Simulation summary

tetragonal Ti4Al3Ag in I4/mmm, tetragonal was studied in DFT-r2SCAN, where its mean atomic volume equals 16.2 Å3/atom.
BaPdTe in I41md was studied in DFT-PBEsol, where its mean atomic volume equals 28.3 Å3/atom.